| Crystal | Symmetry | Case | Method | Remark | Result |
|---|---|---|---|---|---|
| a-InGaO (In:Ga = 3:1) | - | In atom (bonded to 6 O; 3.57 Å from the defect) at interstitial H (charge -1; as H on metal; nearest metals In at 1.9 Å, In at 2.0 Å, Ga at 3.0 Å, In at 3.1 Å and In at 3.4 Å) | r²SCAN | such values missed their lab check, which had only other elements; a learned potential made the glass; usually not the lowest form at this charge; includes a lasting rearrangement of the glass | quadrupole coupling C_Q of ¹¹⁵In -255 MHz; field-gradient asymmetry η 0.41 |
| RuCp2 adsorbed on α-cristobalite SiO2(101) with 4.9 F per nm² | - | molecular adsorbate, areal density 0.61 nm⁻² | RPA+rSE@PBEsol//r2SCAN+rVV10 | not checked against measurements | adsorption energy (negative if bound) -0.41 eV |
| hydroxylated rutile-SnO$_{2}$(110) carrying 4.7 terminal OH nm⁻² and 4.7 bridging OH nm⁻² | - | reaction OH* + CF3COOH → O2CCF3* + H2O (surface group's replacement), periodic surface cell, 1.29 nm² | transition-state theory on HSE06-D3(BJ)//r2SCAN+rVV10 | not checked against measurements; sensitive to the slab's thickness | log10 of the rate constant of crossing the barrier in s⁻¹ (from the adsorbed state, 300 °C) 3.4; log10 of the rate constant of crossing the barrier in s⁻¹ (from the adsorbed state, 400 °C) 4.7 |
| substitutional S at a site 1.8 Å below the Rh(100) surface | - | structural relaxation displaces sulfur from the site | BEEF-vdW on rescaled rev-vdW-DF2 geometries | the same calculation in rev-vdW-DF2 missed its lab check on pure metals; metastable, as the impurity lies over 1 eV lower away from the site | substitution energy (S taken from gaseous H2S minus H2, Rh returned to solid Rh) 0.25 eV; segregation energy (from the like site 3.7 Å deep, negative if this site is favored) -0.98 eV |
| the gas-phase dissociation Ga(SiH3)3 → Ga(SiH3)2 + SiH3 | - | - | PBE0-D3(BJ)//ωB97X-D3(BJ) | not checked against measurements | bond dissociation energy at 0 K 2.76 eV |
| ZrO$_{2}$:(Sc,F) in the polar Pca2₁ phase, 6.25% cation-site Sc and 3.12% anion-site F | - | stress-free, single Zr$_{30}$Sc$_{2}$O$_{62}$F$_{2}$ special quasirandom structure, collective polarization reversal through the Pbcm intermediate with oxygen crossing the cation planes | HSE06 on r2SCAN+rVV10 geometries | - | calculated band gap (at the transition state) 5.5 eV |
| a-GaZnO (Ga:Zn = 1:5) | - | O atom (neighbours Ga at 1.83 Å (which has 3 O), Ga at 1.91 Å (4 O), Zn at 2.09 Å (5 O); 2.64 Å from the defect) at an O vacancy (charge +1; the missing O was bonded to 1 Ga and 2 Zn; nearest metals Ga at 1.8 Å, Zn at 1.8 Å, Zn at 1.8 Å, Zn at 3.1 Å and Zn at 3.4 Å) | HSE06 on r2SCAN geometries | a learned potential made the glass; this form is never the stable one in HSE06 | net s spin on the atom (in its PAW sphere) 0.007 electrons; net p spin on the atom (in its PAW sphere) 0.061 electrons |
| anatase TiO2 | I41/amd | Be on Ti's site, in the growth that favours it most, with chemical potentials relative to the elements of -4.85 eV for Be and -7.8 eV for Ti | r2SCAN with HSE06 band edges | not checked against measurements | formation energy with Fermi level at valence band top (charge +4) -0.61 eV; formation energy with Fermi level at valence band top (charge +3) 0.46 eV; formation energy with Fermi level at valence band top (charge +2) 1.48 eV; formation energy with Fermi level at valence band top (charge +1) 2.47 eV; formation energy with Fermi level at valence band top (charge -2) 6.84 eV |
| solid C2H10BN (SMILES [BH3-][NH+](C)C) | - | molecular solid crystallizing in P21/c, primitive cell containing 4 formula units | r2SCAN+rVV10//rev-vdW-DF2 | the same calculation in rev-vdW-DF2 missed its lab check on differences between like compounds | static sublimation energy (no vibrations) 81.7 kJ/mol; sublimation enthalpy at 298 K 76.3 kJ/mol |
| clean NiSi(010) surface (indexed in Pnma with b as the shortest axis) | - | reacted H2S (split into SH (on Si) and H (on Si)), 0.89 nm⁻² coverage | r2SCAN on r2SCAN+rVV10 geometries | the thin slab distorts; the surface is metastable, as it has a lower form; other products may be lower | work function with the adsorbate 4.74 eV |
| 4H-SiC | P63mc | F on C's site next to a vacancy of C, 4H polytype, charge +2, spin 1/2, on the quasi-cubic site of C and the quasi-cubic site of C, about C1 symmetry, nucleus: Si with 4 C at 1.88 to 1.89 Å, 6.26 Å from the atom with the most spin | HSE06 | - | net spin on the atom (in its Voronoi cell) 0.013 electrons; net s spin on the atom (in its PAW sphere) 0.002 electrons; net p spin on the atom (in its PAW sphere) 0.006 electrons; net d spin on the atom (in its PAW sphere) 0.002 electrons |
| Si–N bond cleavage by aqueous HF$_{2}$⁻ in the silicon nitride cluster model Si(NH$_{2}$)$_{3}$-NHSiH$_{3}$ | - | 3 additional explicit H₂O, etchant at 1 mol L⁻¹, associative reaction path | LC-ωPBE-D3(BJ)/SMD//B3LYP-D4 | this method missed its lab check | Gibbs energy of the fourth transition state relative to the separated reactants (Si-N breaks, 25 °C) 19.9 kJ/mol; Gibbs energy of the product complex relative to the separated reactants (25 °C) -18.4 kJ/mol |